formula & symmetry & case & method & remark & result \\
\hline
initially bare Cu(111), then modified (added O: 13.7 per nm²) & - & recoil ejection of Cu from the surface, kick along the outward normal to the Cu atom, which has 4 Cu-Cu and 2 Cu-O bonds to the surface and lies 0.93 Å below the highest atom, 0.66 nm² cell at 0 K & r2SCAN molecular dynamics & this method missed its lab check on differences between elements' cohesive energies; it probably has to squeeze past another atom & threshold recoil energy 7.77 eV; ratio of the threshold recoil energy to the frozen-atom removal energy 1.59 \\
the reaction Ru(tmm)(CO)* → Ru(CO)* + tmm* on Al/Ru-terminated RuAl(110) & - & tmm: trimethylenemethane & optB88-vdW//rev-vdW-DF2 & the same calculation in rev-vdW-DF2 missed its lab check; no saddle, and the path may rise further; the top lies below the separated reactants or products & energy of the proposed path's top above the adsorbed reactant 0.66 eV \\
the transition state in the aqueous oxidation of the Ge-Ge bond of Ge(OH)3-GeH3 (a cluster model of germanium) by ClO⁻ & - & 3 further explicit waters, etchant at 1 mol/L, one-step oxidation; at this point: 2 Ge-O bonds form, Ge-Ge breaks and O-Cl breaks & B3LYP-D4/C-PCM & - & Ge-Ge distance (bond to the leaving group) 2.564 Å; magnitude of the imaginary frequency 375 cm-1; Ge-O distance (forming bond) 1.951 Å; angle between the forming bond and the bond to the leaving group 67 degrees \\
the reaction CHC(O)CHC(CH)O* → CHC(O)CC(CH)O* + H* on Ir(100) & - & - & harmonic transition-state theory on optB88-vdW//rev-vdW-DF2 & the same calculation in rev-vdW-DF2 missed its lab check on barriers; the barrier may be far too high, as the top wasn't joined to the reactant; no saddle, as the path falls straight to the products & log10 of the forward rate constant in s⁻¹ (200 °C) 9.5; log10 of the forward rate constant in s⁻¹ (300 °C) 10.4; log10 of the forward rate constant in s⁻¹ (400 °C) 11.0; log10 of the backward rate constant in s⁻¹ (300 °C, per site at unit coverages) 4.3 \\
monoclinic indium gallium zinc oxide (InGaZnO4) & P2/m, monoclinic & Li(Zn)–N(O) pair, with its cations ordered, on the O site with 2 Ga + 2 Zn neighbours at a mean 1.99 Å, net spin 1 μB at charge +3 and 2 μB at charge +2, in a metastable form at charge +2 & HISS & one charge is never the lowest (negative U) & mass-weighted displacement ΔQ between the charge states (+3/+2) 4.08 amu^½ Å; largest displacement of an atom between the charge states (+3/+2) 0.31 Å \\
the reaction cyclo[CCCHCHCH]* → CHCHCCCH* on Co/Si-terminated CoSi(100) precovered with 16.2 Si per nm² & - & 1.17 nm² cell & rev-vdW-DF2 & this method missed its lab check on clean surfaces' barriers; the surface itself rearranges; the layer rearranges into a lower form than its reference; an adsorbed state may be short-lived; the barrier may be far too high, as the path may not begin at the reactant's lowest pose; the layer is metastable & reverse activation barrier from the adsorbed product 1.01 eV \\
Si–O bond-breaking reaction in the etching of SiGe oxide by aqueous H3PO4 with H3O⁺, modeled by the Si(OH)3-OGe(OH)3 cluster & - & 3 further explicit waters, etchant at 1 mol/L, its parts already together, an alternative to the lowest path found, associative path & ωB97M-V/SMD//B3LYP-D4 & this method missed its lab check & Gibbs energy barrier at 25 °C (largest rise from the reactants or any minimum reached first) 63.5 kJ/mol \\
wurtzite AlN(0001) film sandwiched between two Pt(111) electrodes under short-circuit boundary conditions & - & 8 cation planes thick, fcc Pt strained to fit the film, single domain, with 1/3 F added for each outermost cation at its top interface, polarized toward the top interface, planes counted from the interface that the polarization points away from & r2SCAN+rVV10 & not checked against measurements; an electrode reconstructed & mean cation Bader charge in cation plane 1 2.40 e; mean cation Bader charge in cation plane 2 2.40 e; mean cation Bader charge in cation plane 3 2.40 e; mean cation Bader charge in cation plane 4 2.40 e; mean cation Bader charge in cation plane 5 2.40 e; mean cation Bader charge in cation plane 6 2.40 e \\
MoSe2/WSe2/WSe2 trilayer with AbA BaB AbA stacking (bottom to top) & - & sites lettered from the bottom, anions in capitals, strained to a common lattice & rev-vdW-DF2 & not checked against measurements; sensitive to the choice of valence shells & interlayer binding energy (per interface) 22.99 meV/Å² \\
Cl adsorbed on clean Co(0001), coverage 6.3 nm⁻² & - & reaction HCl(g) → Cl(surface) + 1/2 H2(g), 0.63 nm² cell & r2SCAN+rVV10 & this method missed its lab check & mean reaction energy (from zero up to this coverage) -1.70 eV \\
aqueous [Au(CH2N5)(OH)]⁻ ion & - & linear, singlet, ligand bound by 1 ring N; ligand, in any protonation state: 5-aminotetrazolate & ωB97M-V/SMD//B3LYP-D4 with no outer waters & - & Wiberg bond order from Au to the ligand's ring N 0.41; Wiberg bond order from Au to hydroxide 0.41 \\
monoclinic ZrO2 & P21/c & Bi on Zr's site, net spin 1 μB at charge 0 and 0 μB at charge -1 & r2SCAN meta-GGA & one charge is never the lowest (negative U); such values missed their lab check & relaxation energy (charge 0, from the geometry of charge -1) 0.74 eV; Huang Rhys factor (charge 0, from the geometry of charge -1) 12; effective phonon energy (charge 0, along the 0/-1 configuration coordinate) 52 meV; relaxation energy (charge -1, from the geometry of charge 0) 0.82 eV; Huang Rhys factor (charge -1, from the geometry of charge 0) 14; effective phonon energy (charge -1, along the 0/-1 configuration coordinate) 53 meV \\
GaAs (F-43m) with Sb on 3.12% of the As sites (6.9×10²⁰ cm⁻³) & - & periodic array of neutral dopants, at the undoped r2SCAN lattice, no spin-orbit coupling & LAK on r2SCAN geometries & not checked against measurements & band velocity relative to the undoped band's (corrected for the array's band folding, conduction band, at the level that one electron per dopant would reach) 1; spectral weight kept by the unfolded band (conduction band, at the level that one electron per dopant would reach) 98 %; share of the band on Sb (conduction band, at the level that one electron per dopant would reach) 1.0 %; share of the band on the replaced atom before doping (conduction band, at the level that one electron per dopant would reach) 1.2 % \\
diamond(110) with H covering the rest of the surface & - & reaction CH3* → CH2* + H* (decomposition of an adsorbed fragment; the group's H moves to a surface C atom that is bonded to its site) at two bonded surface atoms (C-CH3 and bare C), 1.07 nm² cell & HSE06-D3(BJ)//r2SCAN+rVV10 & its k-points omit Γ, so the gap may be too wide & calculated gap of the thin slab with its surface states (before the step) 3.06 eV; highest occupied level of the slab (before the step, relative to vacuum) -3.99 eV; lowest unoccupied level of the slab (before the step, relative to vacuum) -0.93 eV; calculated gap of the thin slab with its surface states (at the transition state) 2.65 eV; calculated gap of the thin slab with its surface states (with the products adsorbed) 3.16 eV \\
Ti(OiPr)4 adsorbed on bare In0.5Ga0.5As(110) & - & coverage 0.51 per nm², intact & r2SCAN+rVV10 & the alloy is an ordered stand-in & deformation energy of the surface 0.34 eV; deformation energy of the adsorbate 0.56 eV; interaction energy of the deformed adsorbate and surface -2.73 eV; nonlocal dispersion term of the adsorption energy -0.83 eV \\
H3PO4-mediated Si–N bond cleavage in the Si(OH)3-NHSiH3 cluster model of SiN_x in water & - & 6 further explicit waters, etchant at 1 mol/L, associative path & ωB97M-V/SMD//B3LYP-D4 & this method missed its lab check; the change with temperature is unreliable; ωB97M-V's Si-N barriers are far below those from measured etch rates & Gibbs energy barrier at 80 °C (largest rise from the reactants or any minimum reached first) 48.2 kJ/mol; log10 of the Eyring rate per bond in s⁻¹ (80 °C, 1 mol/L of etchant) 5.7; Gibbs energy barrier at 160 °C (largest rise from the reactants or any minimum reached first) 65.3 kJ/mol; log10 of the Eyring rate per bond in s⁻¹ (160 °C, 1 mol/L of etchant) 5.1 \\
Ge(OH)3-GeH3/H2O etch reaction (germanium cluster model, Ge-Ge bond breaking, H3PO4-assisted, aqueous) & - & 3 further explicit waters, etchant at 1 mol/L, associative path & ωB97M-V/SMD//B3LYP-D4 & this method missed its lab check; ωB97M-V's barriers for Ge and SiGe are far above those from measured etch rates & gas-phase electronic part of the Gibbs energy barrier at 25 °C 57.1 kJ/mol; continuum solvation part of the Gibbs energy barrier at 25 °C 42.3 kJ/mol; zero-point part of the Gibbs energy barrier at 25 °C 1.1 kJ/mol; thermal enthalpy part of the Gibbs energy barrier at 25 °C -5.3 kJ/mol; entropic (-TΔS) part of the Gibbs energy barrier at 25 °C 66.9 kJ/mol \\
monoclinic hafnium(IV) oxide & - & Ba(Hf)–H(i) pair, net spin 1 μB at charge -2 and 0 μB at charge -3 & r2SCAN meta-GGA & one charge is never the lowest (negative U); the host also self-traps holes; from an extrapolated curve; such barriers missed their lab check, and real ones can be far lower & classical capture barrier from the configuration-coordinate curves (hole capture at charge -3) 0.14 eV \\
the aqueous oxidation of the Si-C bond of Si(OSiH3)2(OH)-CH3 (a cluster model of a low-k organosilicate) by peracetic acid & - & 3 further explicit waters, etchant at 1 mol/L, multistep oxidation & ωB97M-V/SMD//B3LYP-D4 & this method missed its lab check; probably too high, as this functional overestimates saddles with a long O-O bond & gas-phase electronic part of the Gibbs energy barrier at 25 °C 102.3 kJ/mol; continuum solvation part of the Gibbs energy barrier at 25 °C -4.4 kJ/mol; zero-point part of the Gibbs energy barrier at 25 °C 3.3 kJ/mol; thermal enthalpy part of the Gibbs energy barrier at 25 °C -0.6 kJ/mol; entropic (-TΔS) part of the Gibbs energy barrier at 25 °C 59.5 kJ/mol \\
(100) germanium substrate, originally bare with buckled dimers in a p(2×2) pattern, that has taken up 3.1 × 10¹⁴ Cl atoms cm⁻² & - & recoil ejection of GeCl from the surface, kick along the outward normal to the group GeCl as a whole, which has 3 Ge-Ge bonds to the surface and whose Ge lies 2.03 Å below the highest atom, 1.28 nm² cell at 0 K & r2SCAN molecular dynamics & this method missed its lab check on differences between elements' cohesive energies; a weaker kick sends it skimming sideways, and might free it in the end; the threshold for a recoil of one of its atoms alone could be quite different & threshold recoil energy 5.94 eV; ratio of the threshold recoil energy to the frozen-atom removal energy 1.26 \\
a-Ga-Zn-O (cation ratio Ga:Zn = 1:5) & - & O atom (bonded to 4 Zn; 3.72 Å from the defect) at an O vacancy (charge +2; the missing O was bonded to 4 Zn; nearest metals Zn at 2.1 Å, Zn at 2.4 Å, Zn at 2.5 Å, Zn at 2.5 Å and Zn at 3.0 Å) & r2SCAN meta-GGA & not checked against measurements; a learned potential made the glass; without the cell's charged background, about 0.2 eV higher per unit of positive charge; with the core hole its sign may differ & initial-state O 1s binding-energy shift (relative to its element's mean in the defect-free film) 0.14 eV; initial-state O 1s binding-energy shift (relative to the same atom without the defect) 0.03 eV \\
amorphous mixed oxide of indium, gallium and zinc in the atomic proportions 1:2:1 & - & O atom (bonded to 1 Ga and 3 Zn; 2.48 Å from the defect) at an O vacancy with one H 3.9 Å away (charge -1; as H on metal; the missing O was bonded to 1 In and 2 Ga; the metals nearest to the vacant site are In at 1.4 Å, Ga at 1.7 Å, Zn at 2.2 Å, Ga at 2.8 Å and Zn at 3.6 Å) & r2SCAN meta-GGA & not checked against measurements; a learned potential made the glass; metals trap two of the electrons, and in HSE06 such forms are almost never as stable as charge +1; without the cell's charged background, about 0.2 eV higher per unit of positive charge; with the core hole its sign may differ & initial-state O 1s binding-energy shift (relative to its element's mean in the defect-free film) 0.30 eV; initial-state O 1s binding-energy shift (relative to the same atom without the defect) -0.02 eV \\
CH3C* dissociation to CH2C* and H* on NiSi(010) with mixed Ni/Si termination (indexed with b < a < c) & - & - & RPBE//rev-vdW-DF2 & - & activation barrier from the adsorbed reactant 0.74 eV \\
dissociative ionization of gaseous Co(SiH3)(CO)3 to Co(CO)3⁺ + SiH3 + 2e⁻ by electron impact & - & - & CCSD(T)//ωB97X-D3(BJ) & not checked against measurements; a large triples correction & thermochemical threshold energy at 0 K 10.00 eV \\